Simulation summary

- CuGaSn (F-43m): r²SCAN atomic volume 18.9 A^3/atom
- MnPt5Se (P4/mmm): r²SCAN atomic volume 16.2 A^3/atom
- ZrPd7Au4 (P-1): r²SCAN atomic volume 16.1 A^3/atom
- Ba2AgInO4 (P4/mmm): r²SCAN atomic volume 18.6 A^3/atom
- Rb2LiInBr6 (Fm-3m): r²SCAN+rVV10 atomic volume 30.6 A^3/atom
- Y4CNS2 (P2/m): r²SCAN atomic volume 18.3 A^3/atom
- FeCoIr4 (Cmc21): r²SCAN atomic volume 13.4 A^3/atom
- ScPd6Cu5 (Cmmm): r²SCAN atomic volume 13.8 A^3/atom